baddeleyite-type hafnium oxide, pair made of niobium at the hafnium position and a vacancy on the oxygen sublattice, charge -2, spin 1/2, on the O site with 4 Hf at a mean 2.20 Å, about C1 symmetry, nucleus: O with 3 Hf at 2.03 to 2.15 Å, 3.5 Å from the atom with the most spin
functional: DFT-HSE06
net p spin on the atom (in its PAW sphere): 0.013 electrons